Computed values

CdInGaSe2Te2 (C2), +2.4% uniaxial strain along [001] by PBEsol -> volume 30 Å³ per atom
barium hafnium oxide Ba2HfO4 (I4/mmm), lattice parameters set to Ba2GeO4 values by PBEsol (remark: without LO-TO splitting) -> highest optical phonon frequency at Γ 698 cm-1